Simulation summary

Calculations on AlBN<sub>2</sub> (R3m, No. 160) (at 1.5 GPa) with HSE06+BSE yield a real part of the complex refractive index at 589 nm with excitonic effects of 2.233. With PBEsol, we obtain for AgCu<sub>2</sub>Al (P4/mmm, No. 123) an average DOS within approximately ±0.2 eV of the Fermi level of 0.281 states/eV per atom, an average v<sub>F</sub> of 10.67 10⁵ m/s, a polycrystalline shear modulus in the Voigt-Reuss-Hill approximation of 40.16 GPa, an aggregate Young's modulus Y (VRH) of 109.8 GPa, a single-crystal elastic constant C11 of 182.8 GPa and a single-crystal elastic constant C12 of 92.38 GPa. With PBEsol, we obtain for BaSr<sub>3</sub>Ni<sub>4</sub>Si<sub>4</sub> (I4mm, No. 107) (at 2 GPa) a wavenumber of the lowest-lying optical phonon at the Brillouin zone centre (negative if imaginary) of 83.51 cm-1. Calculations on hexagonal magnesium diboride (+1.5% uniaxial strain along [11-20]) with PET-OMAD-S (machine-learned potential) yield an E(ε) − E(0) of 2.856 meV per atom and a tension-positive uniaxial stress of 6.460 GPa. Calculations on NaPS<sub>2</sub> (C2/c, No. 15) with PBEsol yield an electron band mass of 0.44 mₑ. With PET-OMat-S (machine-learned potential), we obtain for Pd<sub>2</sub>Ga<sub>3</sub> (P-3m1, No. 164) a volume per atom of 17 Å^3/atom. With r2SCAN, we obtain for NbVAu<sub>2</sub> (P4/mmm, No. 123) (-0.75% biaxial strain in the (110) plane) an average DOS within approximately ±0.2 eV of the Fermi level of 1.042 states/eV per atom, an average v<sub>F</sub> of 3.458 10⁵ m/s, an E(ε) − E(0) of 0.593 meV per atom and a mean in-plane stress σ<sub>∥</sub> (positive = tensile) of -1.451 GPa. With PBEsol, we obtain for Pd<sub>2</sub>GaAl<sub>2</sub> (P-3m1, No. 164) a volume per atom of 16 Å^3/atom.